| formula | system | functional | remark | result |
|---|---|---|---|---|
| amorphous oxide with a metal composition of In:Ga:Zn = 2:1:2 | O atom (bonded to 2 Ga and 1 Zn; 3.22 Å from the defect) at an O vacancy holding one H (charge +1; as H on metal; the missing O was bonded to 1 In, 1 Ga and 1 Zn; nearest metals Ga at 1.6 Å, Zn at 2.0 Å, In at 2.4 Å, Zn at 3.5 Å and Zn at 3.7 Å) | HSE06 on r²SCAN geometries | such values missed their lab check; a learned potential made the glass | quadrupole coupling C_Q of ¹⁷O -4.26 MHz |
| low-density amorphous structure of InGaZnO₄ at 4.75 grams per cubic centimetre | O atom (bonded to 2 In and 1 Zn; 1.70 Å from the defect) at interstitial H (charge +1; as a hydroxyl; nearest metals Ga at 2.5 Å, Ga at 2.5 Å, Zn at 2.6 Å, In at 2.9 Å and In at 3.2 Å) | r2SCAN meta-GGA | such values missed their lab check; a learned potential made the glass; the structure isn't a minimum in HSE06 | quadrupole coupling C_Q of ¹⁷O -3.40 MHz; field-gradient asymmetry η 0.72 |
| amorphous oxide of In and Ga in the atomic ratio 2:1 | O atom (bonded to 4 In; 3.23 Å from the defect) at interstitial H (charge -1; as a hydroxyl; nearest metals In at 2.5 Å, Ga at 2.5 Å, In at 2.6 Å, In at 2.6 Å and In at 2.9 Å) | r2SCAN meta-GGA | such values missed their lab check; a learned potential made the glass; it may ionize in a larger cell; metals trap two of the electrons, and in HSE06 such forms are almost never as stable as charge +1; includes a lasting rearrangement of the glass | quadrupole coupling C_Q of ¹⁷O 3.73 MHz; field-gradient asymmetry η 0.08 |
| amorphous oxide of In and Zn in the atomic ratio 1:3 | O atom (bonded to 1 In and 2 Zn; to 1 In and 3 Zn without the defect; 3.54 Å from the defect) at interstitial H (charge -1; as a hydroxyl; nearest metals Zn at 2.4 Å, Zn at 2.5 Å, Zn at 2.6 Å, Zn at 2.6 Å and Zn at 2.7 Å) | LAK on r²SCAN geometries | such values missed their lab check; a learned potential made the glass; it may ionize in a larger cell; metals trap two of the electrons, and in HSE06 such forms are almost never as stable as charge +1 | quadrupole coupling C_Q of ¹⁷O 2.16 MHz |
| amorphous oxide with a metal composition of In:Ga:Zn = 3:1:1 | O atom (bonded to 2 In and 1 Ga; 3.01 Å from the defect) at interstitial H (charge -1; as a hydroxyl; nearest metals In at 2.4 Å, In at 2.5 Å, In at 2.9 Å, Ga at 2.9 Å and Ga at 3.3 Å) | r2SCAN meta-GGA | such values missed their lab check; a learned potential made the glass; metals trap two of the electrons, and in HSE06 such forms are almost never as stable as charge +1 | quadrupole coupling C_Q of ¹⁷O 5.30 MHz; field-gradient asymmetry η 0.64 |
| amorphous oxide with a metal composition of In:Ga:Zn = 2:1:1 | O atom (bonded to 1 In and 2 Ga at 1.81 to 2.12 Å), defect-free, melt-quenched sample 1 | r2SCAN meta-GGA | such values missed their lab check; a learned potential made the glass | quadrupole coupling C_Q of ¹⁷O 5.22 MHz; field-gradient asymmetry η 0.68 |
| amorphous oxide with a metal composition of In:Ga:Zn = 1:3:2 | O atom (bonded to 2 Ga and 1 Zn; 2.68 Å from the defect) at an O vacancy holding one H (charge +1; as H on metal; the missing O was bonded to 1 In, 1 Ga and 2 Zn; nearest metals Ga at 1.7 Å, Zn at 2.1 Å, Zn at 2.3 Å, In at 2.8 Å and Ga at 3.5 Å) | LAK on r²SCAN geometries | such values missed their lab check; a learned potential made the glass | quadrupole coupling C_Q of ¹⁷O 4.67 MHz |
| amorphous oxide of In and Ga in the atomic ratio 1:2 | O atom (bonded to 3 Ga; 2.56 Å from the defect) at interstitial H (charge -1; as a hydroxyl; nearest metals Ga at 2.3 Å, Ga at 2.5 Å, In at 2.7 Å, Ga at 2.9 Å and In at 3.1 Å) | LAK on r²SCAN geometries | such values missed their lab check; a learned potential made the glass; metals trap two of the electrons, and in HSE06 such forms are almost never as stable as charge +1 | quadrupole coupling C_Q of ¹⁷O 4.31 MHz |
| amorphous oxide with a metal composition of In:Ga:Zn = 1:1:2 | O atom (bonded to 1 In, 1 Ga and 2 Zn; 3.31 Å from the defect) at interstitial H (charge -1; as H on metal; nearest metals In at 1.8 Å, In at 1.9 Å, Zn at 2.2 Å, Zn at 2.9 Å and Zn at 3.2 Å) | HSE06 on r²SCAN geometries | such values missed their lab check; a learned potential made the glass; usually not the lowest form at this charge; includes a lasting rearrangement of the glass; the sign means little, as η is near 1 | quadrupole coupling C_Q of ¹⁷O -3.03 MHz |
| In₂O₃ (amorphous) | O atom (bonded to 3 In; to 4 In without the defect; 2.99 Å from the defect) at an O vacancy holding one H (charge +1; as H on metal; the missing O was bonded to 4 In; nearest metals In at 2.2 Å, In at 2.2 Å, In at 2.4 Å, In at 2.6 Å and In at 3.6 Å) | r2SCAN meta-GGA | such values missed their lab check; a learned potential made the glass; includes a lasting rearrangement of the glass | quadrupole coupling C_Q of ¹⁷O 5.49 MHz; field-gradient asymmetry η 0.06 |
| amorphous oxide of In and Zn in the atomic ratio 1:1 | O atom (bonded to 2 In and 2 Zn; 2.89 Å from the defect) at an O vacancy (charge 0; the missing O was bonded to 1 In and 3 Zn; nearest metals Zn at 1.4 Å, Zn at 1.8 Å, Zn at 1.9 Å, In at 2.3 Å and Zn at 3.0 Å) | r2SCAN meta-GGA | such values missed their lab check; a learned potential made the glass | quadrupole coupling C_Q of ¹⁷O -2.25 MHz; field-gradient asymmetry η 0.69 |
| amorphous oxide of In and Zn in the atomic ratio 5:1 | O atom (bonded to 3 In; 3.15 Å from the defect) at an O vacancy (charge 0; the missing O was bonded to 4 In; nearest metals In at 2.1 Å, In at 2.2 Å, In at 2.6 Å, In at 2.7 Å and Zn at 3.3 Å) | LAK on r²SCAN geometries | such values missed their lab check; a learned potential made the glass; the structure isn't a minimum in HSE06 | quadrupole coupling C_Q of ¹⁷O 5.81 MHz |
| amorphous oxide of In and Ga in the atomic ratio 1:5 | O atom (bonded to 3 Ga; 2.84 Å from the defect) at an O vacancy holding one H (charge -1; as H on metal; the missing O was bonded to 3 Ga; nearest metals Ga at 1.6 Å, In at 1.8 Å, Ga at 2.1 Å, Ga at 3.1 Å and Ga at 3.4 Å) | r2SCAN meta-GGA | such values missed their lab check; a learned potential made the glass; metals trap two of the electrons, and in HSE06 such forms are almost never as stable as charge +1 | quadrupole coupling C_Q of ¹⁷O 6.67 MHz; field-gradient asymmetry η 0.58 |
| Ga₂O₃ (amorphous) | O atom (bonded to 3 Ga at 1.83 to 1.96 Å), defect-free, melt-quenched sample 1 | HSE06 on r²SCAN geometries | such values missed their lab check; a learned potential made the glass | quadrupole coupling C_Q of ¹⁷O 5.91 MHz |
| amorphous oxide with a metal composition of In:Ga:Zn = 1:1:4 | O atom (neighbours Zn at 1.91 Å (which has 4 O), Zn at 1.98 Å (4 O), Zn at 1.99 Å (4 O); 3.39 Å from the defect) at an O vacancy holding one H (charge -1; as H on metal; the missing O was bonded to 1 In and 2 Zn; nearest metals Zn at 1.9 Å, Zn at 1.9 Å, In at 2.5 Å, Zn at 3.0 Å and Ga at 3.1 Å) | r2SCAN meta-GGA | such values missed their lab check; a learned potential made the glass; metals trap two of the electrons, and in HSE06 such forms are almost never as stable as charge +1; includes a lasting rearrangement of the glass | quadrupole coupling C_Q of ¹⁷O 3.85 MHz; field-gradient asymmetry η 0.48 |
| amorphous In-Ga-Zn oxide (In:Ga:Zn = 2:2:1) | O atom (bonded to 2 Ga and 1 Zn; 3.76 Å from the defect) at interstitial H (charge +1; as a hydroxyl; nearest metals Ga at 2.3 Å, Zn at 2.5 Å, Zn at 2.9 Å, In at 3.0 Å and In at 3.1 Å) | HSE06 on r²SCAN geometries | such values missed their lab check; a learned potential made the glass | quadrupole coupling C_Q of ¹⁷O 5.25 MHz |
| amorphous In-Ga-Zn oxide (In:Ga:Zn = 1:4:1) | O atom (bonded to 2 Ga and 1 Zn; 2.36 Å from the defect) at an O vacancy holding one H (charge -1; as H on metal; the missing O was bonded to 3 Ga; nearest metals Ga at 1.5 Å, Ga at 1.6 Å, Ga at 2.1 Å, Ga at 2.7 Å and Ga at 3.4 Å) | HSE06 on r²SCAN geometries | such values missed their lab check; a learned potential made the glass; metals trap two of the electrons, and in HSE06 such forms are almost never as stable as charge +1 | quadrupole coupling C_Q of ¹⁷O 5.13 MHz |
| amorphous oxide of Ga and Zn in the atomic ratio 1:2 | O atom (bonded to 3 Zn at 1.87 to 1.91 Å), defect-free, melt-quenched sample 1 | LAK on r²SCAN geometries | such values missed their lab check; a learned potential made the glass | quadrupole coupling C_Q of ¹⁷O 4.63 MHz |
| amorphous oxide with a metal composition of In:Ga:Zn = 5:1:3 | O atom (bonded to 1 In and 2 Ga at 1.87 to 2.15 Å), defect-free, melt-quenched sample 4 | r²SCAN with semicore states | such values missed their lab check; a learned potential made the glass | quadrupole coupling C_Q of ¹⁷O 4.71 MHz |
| amorphous In-Ga-Zn oxide (In:Ga:Zn = 10:1:1) | O atom (bonded to 2 In and 1 Ga at 1.83 to 2.10 Å), defect-free, quenched sample 1 | r2SCAN meta-GGA | such values missed their lab check; a learned potential made the glass | quadrupole coupling C_Q of ¹⁷O 4.82 MHz; field-gradient asymmetry η 0.18 |
| amorphous In-Ga-Zn oxide (In:Ga:Zn = 3:2:1) | O atom (bonded to 2 In and 1 Ga at 1.81 to 2.15 Å) (the higher in coupling of 2 such), defect-free, quenched sample 1 | HSE06 on r²SCAN geometries | such values missed their lab check; a learned potential made the glass | quadrupole coupling C_Q of ¹⁷O 5.06 MHz |
| amorphous oxide with a metal composition of In:Ga:Zn = 5:1:6 | O atom (bonded to 2 In and 2 Zn; 3.41 Å from the defect) at an O vacancy (charge 0; the missing O was bonded to 1 In and 3 Zn; nearest metals In at 1.5 Å, Zn at 1.8 Å, Zn at 1.9 Å, Zn at 2.6 Å and Zn at 3.0 Å) | r2SCAN meta-GGA | such values missed their lab check; a learned potential made the glass | quadrupole coupling C_Q of ¹⁷O 0.82 MHz; field-gradient asymmetry η 0.62 |
| amorphous In-Ga oxide (In:Ga = 1:1) | O atom (bonded to 3 In at 2.00 to 2.13 Å), defect-free, quenched sample 4 | HSE06 on r²SCAN geometries | such values missed their lab check; a learned potential made the glass | quadrupole coupling C_Q of ¹⁷O 4.40 MHz |